Formula	Symmetry	Theory	Remark	Highest-frequency Γ mode without LO–TO splitting [cm^-1]
Ta3V2Al6	#65	PET-OMAD-S (machine-learned potential)	without LO-TO splitting	424